Computed values

Pb2InGaTe5 (space group Cm) by r2SCAN+rVV10 -> density 6.61 g/cm³, energy above competing phases 44 meV/atom, cohesive energy 3.11 eV/atom, states at Fermi level 0.06 per eV per atom
N2SnSr (space group R-3m, rhombohedral) by r²SCAN -> relative energy of the chalcopyrite form -80 meV per atom
AlCo2LaO5 (space group C2/c, monoclinic) by r2SCAN+U (remark: the magnetic order is undecided) -> largest atomic moment 2.59 μB, magnetisation 0.00 T, lead of parallel spins over the best other order -20.4 meV per magnetic atom
OZr3(0 2 1) surface (space group Cmmm, orthorhombic) by r²SCAN -> work function 3.6 eV
AlBO3 (space group C2/c, monoclinic) by HSE06 -> calculated least direct gap 8.35 eV
Ba2HfIrO6 (space group R-3m, rhombohedral) by r²SCAN -> volume 14 Å³ per atom
Se3Ti (space group P2_1/m, monoclinic) by r2SCAN+rVV10 -> density 5.42 g/cm³, energy above competing phases 13 meV/atom, cohesive energy 4.21 eV/atom
Ba3N4Zn3 (space group P-1, triclinic) by r²SCAN -> calculated band gap 1.0 eV